Pd₃AuSn (space group #15) / PBEsol / Debye temperature Θ_D from the average sound velocity 217.5 K
SrLa₂(101̄1) (space group #164), 9.3 Å thick film / PBEsol / theoretical band gap 0.00 eV
Hf4NiGe4 (space group C2/m), (110) surface, 3.5 Å film / r2SCAN / specific surface energy 2.04 J m-2
Y₅ScAl₄(110) (space group #123), 10.1 Å thick film / HSE12 / work function Φ 3.38 eV